Calculated properties

- Yb4Ru7Sb6 in Im-3m: DFT-r2SCAN calculated band gap with spin-orbit coupling 0.00 eV
- scandium monoantimonide (ScSb) in P6$_{3}$/mmc, #194: r2SCAN+rVV10 nearest neighbours (Sc–Sb) 2.95 Å